wet-chemical Si-Si bond oxidation by aqueous peracetic acid in a SiH(SiH₃)(OH)-SiH₃ cluster representing silicon, 3 further explicit waters, etchant at 1 mol/L, multistep oxidation by ωB97M-V/SMD//B3LYP-D4 (remark: this method missed its lab check) -> electronic complexation energy (reactant complex minus separated reactants) -40.0 kJ mol⁻¹, electronic energy change from the isolated reactants to the first TS (silicon–oxygen bond formation and 2 hydrogen transfers) 13.4 kJ mol⁻¹, electronic energy of the adduct intermediate relative to the separated reactants 5.5 kJ mol⁻¹, electronic energy of the second transition state relative to the separated reactants (Si-O forms, Si-Si breaks and O-O breaks) 22.7 kJ/mol, ΔEel(separated reactants → product complex) -575.5 kJ mol⁻¹
orthorhombic La₃Pd₄Si₄ in Immm, r2SCAN structure, axes a < b < c by HSE06 + Boltzmann transport with a constant mean free path (remark: the same calculation in r2SCAN missed its lab check; so anisotropic that a polycrystal's value can lie far from the mean) -> 295 K ordinary Hall coeff. (low field, B along a, − for electrons, + for holes) 2.91 ×10⁻¹⁰ m³/C, ordinary low-field Hall coefficient RH for B ∥ b at 295 K (negative for electrons) 1.62 ×10⁻¹⁰ m³/C, initial slope dρ_H/dB of the ordinary Hall resistivity at 295 K for B ∥ c (negative if electron-like) -0.614 ×10⁻¹⁰ m³/C, ordinary ⟨RH⟩ (295 K, B → 0, orientation average) 1.31 ×10⁻¹⁰ m³/C